B2GP-PLYP-D3(BJ)//ωB97X-D3(BJ) gives the gas-phase dissociative electron attachment e⁻ + GeMe3(NC4H8) → GeMe2(NC4H8)⁻ + CH3 (ligand: pyrrolidino) (remark: not checked against measurements) a thermochemical onset at 0 K of 1.95 eV.